Relaxed structures from a DFT study of interstitial C in Ge4SeS3 (P-1)

They can include metastable forms and reference structures, such as a clean host or a free molecule. Learned potentials proposed many of the starting structures, and made any amorphous part.

A periodic cell (CGe32S24Se8, charge +4), relaxed in HSE06:
65
Lattice="2.3529 -11.3034 -0.0003 -11.5463 -0.0593 -0.0006 -3.515 2.8268 -10.6645" pbc="T T T"
Ge -10.415 -4.282 -10.066
Ge -1.385 -7.461 -9.999
Ge -4.726 -4.535 -9.633
Ge -2.322 -1.666 -9.582
Ge -6.831 -7.491 -9.412
Ge -11.371 0.975 -9.356
Ge -8.007 -1.801 -9.347
Ge -5.69 1.017 -9.305
S -3.581 -7.884 -9.186
S -10.411 -2.055 -9.183
S -4.733 -2.084 -9.209
S -13.802 0.644 -9.13
S -9.172 -7.938 -9.019
S -6.994 -5.067 -9.046
S -8.029 0.586 -9.009
S -12.579 -5.132 -8.902
C -11.603 -5.86 -7.718
S -10.124 -5.193 -7.273
Se -0.511 -7.467 -7.026
S -4.278 -4.862 -7.012
Se -1.897 -1.906 -6.951
S -10.864 0.575 -6.985
S -5.041 0.667 -6.992
Se -6.307 -7.869 -6.913
Se -7.516 -2.291 -6.889
Ge -3.844 -7.299 -6.777
Ge -10.841 -1.816 -6.759
Ge -2.622 0.665 -6.76
Ge -9.469 -7.55 -6.674
Ge -5.071 -1.704 -6.729
Ge -6.759 -4.744 -6.643
Ge -8.484 0.898 -6.65
Ge -2.218 -4.218 -5.758
Ge -4.086 -9.519 -4.007
Ge -8.838 -1.179 -4.007
Ge -3.133 -0.97 -3.968
Ge -9.803 -9.604 -3.918
Ge -7.588 -6.871 -3.946
Ge -5.479 -3.865 -3.943
Ge -1.875 -6.748 -3.801
Ge -11.082 -3.925 -3.823
Se -6.329 -0.748 -3.781
S -1.713 -9.113 -3.657
Se -10.915 -6.449 -3.676
Se -5.121 -6.397 -3.706
S -3.115 -3.392 -3.693
Se -12.112 -0.817 -3.724
S -7.444 -9.249 -3.641
S -8.728 -3.583 -3.619
S -4.548 -9.236 -1.616
S -5.815 -3.506 -1.619
S -9.204 -0.748 -1.621
S -3.49 -0.665 -1.623
S 1.178 -9.172 -1.499
S -8.097 -6.333 -1.505
S -2.259 -6.405 -1.398
S 0.055 -3.485 -1.436
Ge -6.911 -9.657 -1.33
Ge -1.287 -9.592 -1.295
Ge -4.637 -6.849 -1.257
Ge -8.185 -3.824 -1.266
Ge -11.55 -1.147 -1.294
Ge -5.868 -1.085 -1.288
Ge -10.476 -6.803 -1.239
Ge -2.249 -4.005 -0.76

A periodic cell (CGe32S24Se8, net moment 2 μB), relaxed in HSE06:
65
Lattice="2.3529 -11.3034 -0.0003 -11.5463 -0.0593 -0.0006 -3.515 2.8268 -10.6645" pbc="T T T"
C -8.037 -4.101 -9.795
Ge -1.21 -7.237 -9.451
Ge -6.779 -7.771 -9.412
Ge -8.053 -2.057 -9.392
Ge -13.776 -1.764 -9.429
Ge -11.508 0.955 -9.361
Ge -5.877 1.134 -9.393
Ge -10.019 -4.562 -9.337
Ge -4.229 -4.611 -9.334
S -9.174 -7.951 -9.095
S -13.005 -4.943 -9.1
S -10.426 -2.212 -9.125
S -4.564 -2.219 -9.099
S -13.903 0.641 -9.092
S -8.245 0.916 -9.093
S -3.524 -7.782 -9.043
S -6.885 -5.058 -8.936
S -5.235 0.649 -7.065
Se -0.602 -7.704 -6.984
S -9.701 -5.026 -7.018
S -4.097 -4.962 -6.95
S -10.986 0.607 -7.004
Se -6.42 -7.726 -6.892
Se -7.543 -2.177 -6.945
Se -1.774 -2.081 -6.926
Ge -5.018 -1.736 -6.75
Ge -2.873 1.066 -6.755
Ge -9.626 -7.455 -6.746
Ge -1.693 -4.623 -6.745
Ge -10.807 -1.783 -6.73
Ge -8.609 1.021 -6.738
Ge -3.914 -7.358 -6.644
Ge -7.377 -4.677 -6.541
Ge -9.892 -9.54 -3.987
Ge -4.123 -9.507 -3.978
Ge -7.674 -6.768 -3.978
Ge -1.905 -6.757 -3.954
Ge -5.301 -3.868 -3.984
Ge -3.084 -1.131 -3.971
Ge -11.113 -3.865 -3.944
Ge -8.897 -1.101 -3.933
Se -5.177 -6.381 -3.816
S -7.524 -9.169 -3.674
S -1.75 -9.156 -3.688
Se -10.945 -6.394 -3.746
Se -12.132 -0.759 -3.734
Se -6.38 -0.723 -3.737
S -8.745 -3.499 -3.645
S -2.931 -3.524 -3.639
S -4.579 -9.231 -1.588
S 1.159 -9.131 -1.624
S -8.043 -6.352 -1.62
S -2.239 -6.36 -1.556
S -5.788 -3.536 -1.624
S -0.042 -3.472 -1.581
S -9.276 -0.671 -1.578
S -3.487 -0.664 -1.61
Ge -7.03 -9.556 -1.309
Ge -1.239 -9.537 -1.327
Ge -10.411 -6.772 -1.266
Ge -8.161 -3.937 -1.308
Ge -2.421 -3.893 -1.272
Ge -5.843 -1.141 -1.266
Ge -4.493 -6.917 -1.208
Ge -11.649 -1.11 -1.229

A periodic cell (CGe32S24Se8, charge +3, net moment 1 μB), relaxed in DD-RSH-CAM:
65
Lattice="2.3529 -11.3034 -0.0003 -11.5463 -0.0593 -0.0006 -3.515 2.8268 -10.6645" pbc="T T T"
C -9.29 1.883 -9.993
Ge -8.179 -1.793 -9.665
Ge -1.098 -7.347 -9.485
Ge -2.262 -1.708 -9.472
Ge -5.593 1.131 -9.454
Ge -4.386 -4.722 -9.393
Ge -10.363 -4.628 -9.444
Ge -11.403 1.195 -9.411
S -6.857 -5.284 -9.231
S -4.607 -2.291 -9.165
S -10.472 -2.2 -9.161
S -3.455 -7.815 -9.1
Ge -7.151 -7.578 -9.121
S -12.733 -5.012 -9.119
S -13.948 0.638 -9.145
S -8.171 0.854 -9.087
S -9.403 -7.788 -9.033
S -9.799 -4.965 -7.06
Se -7.553 -2.15 -7.147
S -10.973 0.645 -7.132
S -5.238 0.599 -7.11
Se -0.691 -7.753 -6.959
S -3.96 -5.053 -7.019
Se -1.768 -2.089 -6.965
Se -6.386 -7.819 -6.872
Ge -7.436 -4.668 -6.79
Ge -10.801 -1.782 -6.769
Ge -5.046 -1.806 -6.846
Ge -2.859 1 -6.781
Ge -3.765 -7.432 -6.716
Ge -1.585 -4.627 -6.725
Ge -8.688 0.977 -6.57
Ge -9.783 -7.329 -6.535
Ge -2.958 -1.182 -4.116
Ge -9.92 -9.513 -3.968
Ge -1.887 -6.754 -3.99
Ge -11.052 -3.857 -4.001
Ge -5.197 -3.875 -4.026
Ge -4.097 -9.477 -3.885
Ge -7.689 -6.689 -3.913
Ge -8.839 -1.115 -3.873
Se -10.917 -6.393 -3.784
Se -12.033 -0.739 -3.754
S -1.728 -9.158 -3.661
S -7.549 -9.11 -3.696
Se -5.156 -6.376 -3.674
S -2.836 -3.567 -3.717
S -8.668 -3.492 -3.638
Se -6.326 -0.691 -3.434
S -4.609 -9.179 -1.551
S 1.172 -9.121 -1.601
S -2.235 -6.353 -1.611
S -8.074 -6.291 -1.559
S 0.049 -3.494 -1.619
S -3.285 -0.696 -1.632
S -9.243 -0.643 -1.554
S -5.689 -3.544 -1.528
Ge -7.032 -9.509 -1.35
Ge -1.194 -9.505 -1.325
Ge -10.454 -6.753 -1.259
Ge -8.218 -3.881 -1.276
Ge -2.328 -3.925 -1.34
Ge -5.427 -1.299 -1.281
Ge -4.574 -6.791 -1.204
Ge -11.592 -1.146 -1.235

A periodic cell (CGe32S24Se8, charge +2), relaxed in DD-RSH-CAM:
65
Lattice="2.3529 -11.3034 -0.0003 -11.5463 -0.0593 -0.0006 -3.515 2.8268 -10.6645" pbc="T T T"
C -10.651 -6.889 -9.965
Ge -6.933 -7.272 -9.62
Ge -10.386 -4.807 -9.481
Ge -4.583 -4.54 -9.419
Ge -2.314 -1.775 -9.419
Ge -8.205 -1.684 -9.445
Ge -11.299 0.607 -9.365
Ge -5.556 0.963 -9.379
S -3.177 -7.846 -9.196
S -9.421 -7.86 -9.119
Ge -12.506 -7.146 -9.143
S -12.788 -4.898 -9.07
S -6.97 -4.924 -9.127
S -4.7 -2.144 -9.1
S -10.608 -1.819 -9.11
S -13.756 0.552 -9.116
S -7.981 0.717 -9.115
Se -6.348 -7.749 -7.106
S -9.848 -5.061 -7.128
S -4.045 -4.979 -7.048
S -5.078 0.635 -7.02
S -10.895 0.754 -6.955
Se -0.538 -7.764 -6.886
Se -7.639 -2.108 -6.946
Se -1.849 -2.042 -6.899
Ge -3.848 -7.359 -6.787
Ge -7.485 -4.642 -6.755
Ge -2.697 0.912 -6.766
Ge -8.498 1.056 -6.768
Ge -9.59 -7.385 -6.672
Ge -5.079 -1.779 -6.721
Ge -10.834 -1.669 -6.715
Ge -1.716 -4.549 -6.615
Ge -8.778 -1.192 -4.093
Ge -4.088 -9.574 -3.977
Ge -11.114 -3.886 -3.957
Ge -5.31 -3.894 -4.004
Ge -3.067 -1.118 -3.988
Ge -1.961 -6.747 -3.89
Ge -9.909 -9.558 -3.833
Ge -7.695 -6.792 -3.82
Se -6.277 -0.783 -3.776
Se -10.983 -6.422 -3.738
Se -5.189 -6.434 -3.737
S -8.717 -3.574 -3.672
S -2.937 -3.522 -3.679
Se -12.094 -0.776 -3.732
S -1.768 -9.143 -3.55
S -7.569 -9.186 -3.257
S -5.782 -3.56 -1.619
S -0.039 -3.506 -1.584
S -9.177 -0.875 -1.616
S -3.415 -0.721 -1.605
S -4.608 -9.222 -1.494
S 1.129 -9.138 -1.527
S -8.115 -6.309 -1.518
S -2.338 -6.308 -1.547
Ge -6.743 -9.964 -1.267
Ge -8.176 -3.908 -1.315
Ge -2.448 -3.882 -1.305
Ge -11.644 -1.189 -1.256
Ge -5.798 -1.152 -1.26
Ge -1.206 -9.639 -1.22
Ge -4.735 -6.662 -1.205
Ge 1.037 -6.688 -1.247

A periodic cell (CGe32S24Se8, charge +1, net moment 1 μB), relaxed in DD-RSH-CAM:
65
Lattice="2.3529 -11.3034 -0.0003 -11.5463 -0.0593 -0.0006 -3.515 2.8268 -10.6645" pbc="T T T"
C -8.136 -4.027 -9.971
Ge -8.125 -1.973 -9.489
Ge -6.788 -7.738 -9.405
Ge -1.187 -7.233 -9.442
Ge -10.119 -4.516 -9.442
Ge -2.237 -1.701 -9.424
Ge -11.512 0.971 -9.353
Ge -5.865 1.103 -9.377
Ge -4.194 -4.625 -9.314
S -9.178 -7.93 -9.1
S -3.503 -7.801 -9.07
S -6.962 -4.993 -9.086
S -1.49 -4.874 -9.086
S -10.482 -2.167 -9.142
S -4.565 -2.237 -9.097
S -13.907 0.646 -9.089
S -8.242 0.933 -9.088
S -9.755 -5.001 -7.115
Se -0.597 -7.69 -6.957
Se -7.575 -2.133 -7.039
S -10.996 0.625 -6.994
S -5.226 0.634 -7.04
Se -6.399 -7.691 -6.863
S -4.101 -4.997 -6.907
Se -1.792 -2.07 -6.913
Ge -9.61 -7.412 -6.758
Ge -5.041 -1.759 -6.753
Ge -3.87 -7.398 -6.703
Ge -7.433 -4.636 -6.678
Ge -1.707 -4.608 -6.712
Ge -10.814 -1.771 -6.722
Ge -8.622 1.045 -6.727
Ge -2.852 1.058 -6.742
Ge -4.046 -9.582 -4.079
Ge -1.824 -6.825 -4.073
Ge -9.91 -9.539 -3.994
Ge -3.083 -1.112 -3.969
Ge -7.683 -6.776 -3.887
Ge -11.128 -3.856 -3.948
Ge -5.31 -3.856 -3.859
Ge -8.898 -1.097 -3.944
S -7.537 -9.165 -3.657
S -1.687 -9.212 -3.712
Se -10.898 -6.392 -3.729
S -8.762 -3.491 -3.652
Se -12.119 -0.76 -3.737
Se -6.357 -0.787 -3.734
S -2.951 -3.512 -3.607
Se -5.177 -6.388 -3.386
S -4.522 -9.33 -1.622
S 1.181 -9.148 -1.608
S -2.146 -6.386 -1.604
S -8.097 -6.329 -1.56
S -0.043 -3.475 -1.567
S -9.275 -0.671 -1.575
S -3.468 -0.684 -1.59
S -5.815 -3.514 -1.533
Ge -7.039 -9.574 -1.296
Ge -1.205 -9.561 -1.314
Ge -4.258 -7.114 -1.258
Ge -8.226 -3.89 -1.286
Ge -10.442 -6.791 -1.228
Ge -2.412 -3.879 -1.245
Ge -11.657 -1.107 -1.22
Ge -5.834 -1.114 -1.224

A periodic cell (CGe32S24Se8), relaxed in DD-RSH-CAM:
65
Lattice="2.3529 -11.3034 -0.0003 -11.5463 -0.0593 -0.0006 -3.515 2.8268 -10.6645" pbc="T T T"
C -8.136 -4.041 -9.943
Ge -8.069 -1.981 -9.556
Ge -10.102 -4.598 -9.498
Ge -6.773 -7.685 -9.374
Ge -1.194 -7.174 -9.436
Ge -2.223 -1.72 -9.404
Ge -5.92 1.115 -9.379
Ge -4.249 -4.637 -9.306
Ge -11.488 0.968 -9.342
S -10.495 -2.185 -9.16
S -9.173 -7.934 -9.09
S -3.505 -7.787 -9.065
S -1.565 -4.841 -9.071
S -4.564 -2.231 -9.104
S -13.897 0.641 -9.092
S -8.286 1.017 -9.077
S -6.946 -5.001 -9.05
S -9.734 -5.009 -7.127
Se -7.579 -2.148 -7.056
S -5.239 0.637 -7.051
Se -0.6 -7.679 -6.959
S -11 0.616 -6.99
S -4.119 -4.995 -6.886
Se -1.791 -2.057 -6.899
Se -6.4 -7.68 -6.83
Ge -9.606 -7.393 -6.76
Ge -10.789 -1.803 -6.797
Ge -5.067 -1.764 -6.766
Ge -2.865 1.066 -6.76
Ge -3.875 -7.389 -6.694
Ge -7.421 -4.638 -6.665
Ge -1.726 -4.598 -6.712
Ge -8.629 1.05 -6.728
Ge -4.045 -9.585 -4.084
Ge -1.822 -6.822 -4.071
Ge -9.908 -9.538 -3.996
Ge -11.108 -3.855 -3.958
Ge -8.893 -1.12 -3.968
Ge -3.084 -1.118 -3.976
Ge -7.675 -6.779 -3.885
Ge -5.312 -3.863 -3.859
S -7.538 -9.17 -3.661
S -1.685 -9.211 -3.719
Se -10.897 -6.391 -3.724
S -8.742 -3.509 -3.652
Se -12.124 -0.759 -3.732
Se -6.356 -0.791 -3.738
S -2.953 -3.513 -3.612
Se -5.169 -6.392 -3.362
S -4.512 -9.335 -1.632
S 1.173 -9.146 -1.607
S -2.141 -6.393 -1.608
S -8.097 -6.339 -1.557
S -0.019 -3.472 -1.577
S -9.268 -0.693 -1.592
S -3.469 -0.676 -1.596
S -5.809 -3.503 -1.534
Ge -7.03 -9.592 -1.291
Ge -1.216 -9.556 -1.312
Ge -8.211 -3.9 -1.263
Ge -4.254 -7.121 -1.214
Ge -10.443 -6.787 -1.215
Ge -2.398 -3.878 -1.233
Ge -11.642 -1.115 -1.221
Ge -5.838 -1.101 -1.217

A periodic cell (CGe32S24Se8, charge -1, net moment 1 μB), relaxed in DD-RSH-CAM with forces of up to 0.19 eV/Å left:
65
Lattice="2.3529 -11.3034 -0.0003 -11.5463 -0.0593 -0.0006 -3.515 2.8268 -10.6645" pbc="T T T"
Ge -6.797 -7.485 -9.553
Ge -1.046 -7.413 -9.429
Ge -10.111 -4.779 -9.363
Ge -4.461 -4.631 -9.416
Ge -8.004 -1.775 -9.447
Ge -2.234 -1.755 -9.417
S -9.163 -7.885 -9.263
S -6.872 -5.06 -9.284
Ge -11.431 0.985 -9.342
Ge -5.714 1.034 -9.339
S -3.427 -7.843 -9.106
S -12.56 -5.073 -9.067
S -10.319 -2.342 -9.1
S -4.606 -2.206 -9.1
S -13.848 0.61 -9.087
S -8.117 0.635 -9.068
C -9.5 -5.263 -7.465
S -4.113 -4.982 -7.094
Se -6.357 -7.772 -7.017
Se -0.483 -7.755 -6.974
Ge -9.487 -7.303 -6.952
Ge -7.52 -4.795 -7.008
Se -7.523 -2.239 -6.983
S -5.13 0.611 -7.02
S -11.066 0.81 -7.025
Se -1.694 -2.158 -6.918
Ge -3.867 -7.334 -6.759
Ge -1.549 -4.703 -6.743
Ge -10.665 -1.889 -6.74
Ge -4.995 -1.813 -6.737
Ge -8.725 1.01 -6.707
Ge -2.725 1.007 -6.725
S -10.536 -4.406 -6.386
Ge -7.681 -6.78 -4.062
Ge -9.894 -9.569 -4.015
Ge -4.126 -9.541 -4.026
Ge -1.915 -6.741 -3.975
Ge -5.275 -3.882 -3.983
Ge -8.86 -1.164 -3.957
Ge -3.042 -1.14 -3.995
Se -5.15 -6.41 -3.768
Ge -11.064 -3.922 -3.793
Se -6.337 -0.768 -3.756
S -7.531 -9.183 -3.711
S -1.763 -9.154 -3.694
Se -10.938 -6.445 -3.71
Se -12.086 -0.802 -3.732
S -8.693 -3.554 -3.582
S -2.91 -3.521 -3.629
S -4.608 -9.199 -1.661
S -8.052 -6.392 -1.67
S 1.178 -9.176 -1.628
S -2.299 -6.336 -1.601
S -5.754 -3.565 -1.607
S -9.249 -0.697 -1.596
S -3.455 -0.677 -1.625
S -0.003 -3.511 -1.423
Ge -6.997 -9.571 -1.333
Ge -1.211 -9.563 -1.343
Ge -4.676 -6.795 -1.254
Ge -8.136 -3.996 -1.26
Ge -2.407 -3.924 -1.252
Ge -5.814 -1.146 -1.266
Ge -10.414 -6.826 -1.247
Ge -11.61 -1.132 -1.215

A periodic cell (CGe32S24Se8, charge -2), relaxed in DD-RSH-CAM with forces of up to 0.17 eV/Å left:
65
Lattice="2.3529 -11.3034 -0.0003 -11.5463 -0.0593 -0.0006 -3.515 2.8268 -10.6645" pbc="T T T"
Ge -6.796 -7.474 -9.56
Ge -1.046 -7.39 -9.42
Ge -10.072 -4.802 -9.404
Ge -4.471 -4.637 -9.404
Ge -8.019 -1.783 -9.436
Ge -2.244 -1.768 -9.385
S -9.165 -7.878 -9.292
S -6.87 -5.061 -9.289
Ge -11.429 0.992 -9.338
Ge -5.713 1.039 -9.339
S -3.433 -7.835 -9.123
S -10.324 -2.35 -9.089
S -4.626 -2.199 -9.098
S -13.849 0.608 -9.084
S -8.12 0.636 -9.084
S -12.535 -5.067 -9.047
C -9.508 -5.24 -7.535
S -4.129 -4.974 -7.111
Se -6.355 -7.791 -7.031
Se -0.504 -7.747 -6.973
Ge -9.495 -7.256 -6.98
Ge -7.544 -4.825 -6.976
Se -7.543 -2.231 -6.986
S -5.135 0.612 -7.021
S -11.072 0.826 -7.032
Se -1.718 -2.143 -6.896
Ge -3.872 -7.306 -6.774
Ge -1.472 -4.701 -6.705
Ge -10.673 -1.919 -6.739
Ge -5.018 -1.823 -6.739
Ge -8.734 0.995 -6.727
Ge -2.732 1.018 -6.727
S -10.497 -4.383 -6.373
Ge -7.677 -6.774 -4.082
Ge -9.888 -9.565 -4.028
Ge -4.138 -9.534 -4.012
Ge -1.915 -6.739 -3.959
Ge -5.277 -3.89 -3.991
Ge -8.86 -1.188 -3.955
Ge -3.042 -1.153 -4.005
Se -5.153 -6.41 -3.788
Ge -11.049 -3.919 -3.803
S -7.527 -9.184 -3.726
S -1.771 -9.159 -3.682
Se -10.936 -6.443 -3.706
Se -12.092 -0.795 -3.73
Se -6.342 -0.764 -3.749
S -8.672 -3.571 -3.557
S -2.906 -3.532 -3.635
S -4.627 -9.196 -1.653
S -8.043 -6.401 -1.675
S 1.178 -9.176 -1.638
S -2.265 -6.339 -1.593
S -5.75 -3.57 -1.602
S -9.257 -0.704 -1.603
S -3.455 -0.686 -1.628
S 0.001 -3.505 -1.408
Ge -7.021 -9.567 -1.326
Ge -1.205 -9.569 -1.337
Ge -5.811 -1.155 -1.257
Ge -10.404 -6.825 -1.237
Ge -4.671 -6.792 -1.233
Ge -8.128 -4.011 -1.236
Ge -2.393 -3.932 -1.248
Ge -11.611 -1.137 -1.21

A periodic cell (CGe32S24Se8, charge +4), relaxed in DD-RSH-CAM with forces of up to 0.10 eV/Å left:
65
Lattice="2.3529 -11.3034 -0.0003 -11.5463 -0.0593 -0.0006 -3.515 2.8268 -10.6645" pbc="T T T"
Ge -10.418 -4.288 -10.071
Ge -1.379 -7.461 -10.002
Ge -4.728 -4.538 -9.644
Ge -2.322 -1.665 -9.595
Ge -6.833 -7.49 -9.423
Ge -8.011 -1.801 -9.352
Ge -11.37 0.972 -9.362
Ge -5.687 1.017 -9.307
S -3.582 -7.886 -9.191
S -10.414 -2.056 -9.187
S -4.734 -2.084 -9.205
S -13.801 0.647 -9.136
S -9.173 -7.941 -9.023
S -6.999 -5.068 -9.047
S -8.029 0.587 -9.012
S -12.579 -5.132 -8.897
C -11.603 -5.858 -7.714
S -10.126 -5.19 -7.275
Se -0.514 -7.464 -7.022
S -4.272 -4.864 -7.014
Se -1.896 -1.909 -6.954
S -10.862 0.572 -6.984
S -5.041 0.672 -6.99
Se -6.308 -7.869 -6.915
Se -7.523 -2.291 -6.888
Ge -3.838 -7.301 -6.777
Ge -10.837 -1.822 -6.756
Ge -2.619 0.67 -6.758
Ge -9.466 -7.549 -6.67
Ge -5.072 -1.701 -6.72
Ge -6.753 -4.747 -6.635
Ge -8.482 0.896 -6.646
Ge -2.211 -4.224 -5.75
Ge -4.087 -9.516 -4.012
Ge -7.588 -6.871 -3.956
Ge -8.841 -1.179 -4.015
Ge -3.136 -0.969 -3.973
Ge -9.803 -9.603 -3.925
Ge -5.481 -3.865 -3.943
Ge -1.878 -6.744 -3.806
Ge -11.084 -3.925 -3.827
Se -6.328 -0.75 -3.781
S -1.714 -9.11 -3.661
Se -10.914 -6.45 -3.683
Se -5.117 -6.398 -3.704
S -3.118 -3.389 -3.686
Se -12.112 -0.821 -3.725
S -7.444 -9.249 -3.643
S -8.728 -3.584 -3.619
S -4.547 -9.24 -1.612
S -5.816 -3.506 -1.615
S -9.201 -0.749 -1.622
S -3.488 -0.663 -1.622
S 1.179 -9.17 -1.498
S -8.1 -6.331 -1.507
S -2.254 -6.403 -1.396
S 0.055 -3.487 -1.432
Ge -6.914 -9.656 -1.325
Ge -1.287 -9.588 -1.289
Ge -8.188 -3.821 -1.258
Ge -11.549 -1.149 -1.288
Ge -5.867 -1.085 -1.277
Ge -4.632 -6.85 -1.245
Ge -10.479 -6.8 -1.236
Ge -2.255 -3.999 -0.746

A periodic cell (CGe32S24Se8, net moment 2 μB), relaxed in DD-RSH-CAM:
65
Lattice="2.3529 -11.3034 -0.0003 -11.5463 -0.0593 -0.0006 -3.515 2.8268 -10.6645" pbc="T T T"
C -8.037 -4.101 -9.794
Ge -1.211 -7.236 -9.459
Ge -6.778 -7.772 -9.423
Ge -8.053 -2.056 -9.396
Ge -13.78 -1.764 -9.438
Ge -11.506 0.955 -9.366
Ge -5.875 1.131 -9.398
Ge -10.019 -4.566 -9.338
Ge -4.228 -4.616 -9.34
S -9.176 -7.95 -9.099
S -13.001 -4.939 -9.104
S -10.428 -2.213 -9.127
S -4.569 -2.222 -9.102
S -13.904 0.642 -9.098
S -8.247 0.912 -9.098
S -3.525 -7.784 -9.046
S -6.886 -5.058 -8.936
S -5.235 0.648 -7.063
Se -0.604 -7.701 -6.984
S -9.704 -5.029 -7.014
S -10.985 0.606 -7.003
Se -6.421 -7.722 -6.894
S -4.097 -4.962 -6.949
Se -7.544 -2.17 -6.945
Se -1.774 -2.078 -6.927
Ge -2.872 1.065 -6.753
Ge -9.622 -7.458 -6.742
Ge -1.693 -4.623 -6.741
Ge -10.803 -1.785 -6.724
Ge -5.014 -1.738 -6.746
Ge -8.608 1.021 -6.735
Ge -3.912 -7.359 -6.637
Ge -7.378 -4.677 -6.536
Ge -9.895 -9.538 -3.991
Ge -4.126 -9.505 -3.984
Ge -7.673 -6.767 -3.982
Ge -1.908 -6.755 -3.96
Ge -5.302 -3.868 -3.986
Ge -3.087 -1.129 -3.975
Ge -11.117 -3.863 -3.947
Ge -8.901 -1.099 -3.936
Se -5.17 -6.386 -3.822
S -7.525 -9.169 -3.677
S -1.75 -9.155 -3.691
Se -10.943 -6.396 -3.745
Se -12.131 -0.76 -3.733
Se -6.38 -0.725 -3.735
S -8.747 -3.499 -3.646
S -2.932 -3.523 -3.64
S -4.58 -9.231 -1.587
S 1.16 -9.133 -1.62
S -8.037 -6.352 -1.617
S -2.238 -6.36 -1.555
S -5.787 -3.537 -1.618
S -0.041 -3.473 -1.576
S -9.272 -0.669 -1.575
S -3.483 -0.663 -1.607
Ge -7.033 -9.552 -1.304
Ge -1.241 -9.533 -1.322
Ge -10.408 -6.772 -1.258
Ge -8.163 -3.935 -1.302
Ge -2.425 -3.891 -1.265
Ge -5.839 -1.141 -1.258
Ge -4.495 -6.915 -1.204
Ge -11.646 -1.11 -1.219

A periodic cell (CGe32S24Se8, charge +1, atomic moments summing to 0.6 μB), relaxed in r2SCAN+rVV10:
65
Lattice="2.3529 -11.3034 -0.0003 -11.5463 -0.0593 -0.0006 -3.515 2.8268 -10.6645" pbc="T T T"
Ge -6.859 -7.436 -9.434
Ge -1.482 -7.059 -9.401
Ge -10.261 -4.644 -9.371
Ge -4.547 -4.597 -9.35
Ge -7.995 -1.814 -9.441
Ge -2.27 -1.748 -9.438
Ge -11.427 0.976 -9.376
Ge -5.691 1.024 -9.417
S -9.212 -7.888 -9.112
S -3.608 -7.774 -9.07
S -6.933 -5.018 -9.057
S -10.38 -2.243 -9.096
S -4.639 -2.171 -9.08
S -13.839 0.599 -9.131
S -8.061 0.615 -9.099
S -12.774 -4.894 -9.046
Se -0.575 -7.774 -7.246
S -9.771 -5.061 -7.006
S -10.897 0.572 -7.006
S -5.159 0.653 -7.049
Se -6.397 -7.83 -6.93
S -4.068 -4.953 -6.95
Se -7.524 -2.158 -6.927
Se -1.739 -2.071 -6.927
Ge -9.617 -7.453 -6.778
Ge -2.796 1.003 -6.801
Ge -7.395 -4.678 -6.671
Ge -10.751 -1.826 -6.72
Ge -5.02 -1.75 -6.698
Ge -8.527 0.944 -6.716
Ge -3.927 -7.344 -6.597
Ge -1.706 -4.577 -6.587
Ge -9.875 -9.582 -3.99
Ge -4.063 -9.554 -3.957
Ge -1.896 -6.75 -3.967
Ge -7.701 -6.795 -3.906
Ge -11.039 -3.956 -3.945
Ge -5.261 -3.917 -3.922
Ge -8.854 -1.136 -3.941
Ge -3.079 -1.087 -3.913
S -1.663 -9.155 -3.77
Se -10.918 -6.52 -3.805
Se -6.337 -0.786 -3.753
Se -5.177 -6.466 -3.703
S -8.661 -3.535 -3.679
S -7.548 -9.212 -3.562
S -2.884 -3.48 -3.632
Se -12.098 -0.779 -3.632
S -4.275 -9.272 -1.581
S 1.194 -9.155 -1.576
S -2.263 -6.352 -1.593
S -8.127 -6.289 -1.559
S 0.121 -3.781 -1.582
S -5.75 -3.558 -1.574
S -3.548 -0.618 -1.564
S -9.179 -0.745 -1.52
Ge -1.57 -9.532 -1.362
Ge -10.52 -6.468 -1.263
Ge -2.256 -3.95 -1.289
Ge -8.146 -3.883 -1.316
Ge -7.188 -9.693 -1.227
Ge -4.583 -6.913 -1.222
Ge -5.88 -1.152 -1.244
Ge -11.544 -0.937 -1.179
C -9.171 -10.186 -0.701
